PBEsol ΔSCF on HSE06 geometries predicts that a Si atom (bonded to 1 O at 1.64 Å, 1 H at 1.65 Å and 2 Si at 2.33 to 2.35 Å; bonded to the added H; 2.8 Å into the Si from the interface) at an O vacancy with added H (charge +1; 1.3 Å into the Si from the interface) in a stack of SiO2 on (001) silicon (model 2) (remark: atoms' shifts narrowly missed their lab check; one small model of the interface; the frozen core made Si's shifts 12% too large in test molecules) has a core-level Si 2p binding-energy shift (relative to the same atom without the defect) of 0.82 eV, an initial-state part of the Si 2p shift (relative to the same atom without the defect) of 0.93 eV and a final-state (screening) part of the Si 2p shift (relative to the same atom without the defect) of -0.11 eV.